Crystal, System, Theory, Remark, "Passivation reaction energy referenced to H2 molecules, with the Fermi level at mid-gap of amorphous InGaZnO4 (negative = exothermic) [eV]"
"O vacancy with 2 H added, near the interface between amorphous SiO2 and the amorphous InGaZnO4 beneath it (model 2)", "depth in a-InGaZnO4 = 0.5 Å, relative to interface 2", HISS, one site in one model; the defect moves or rebonds away from this site; a lower structure may be missing; the passivant doesn't stay bonded at the defect; a nearby site is lower; a lower state of another sort isn't counted; includes a wider rearrangement of the stack; an unsure charge correction; not checked against measurements, -2.75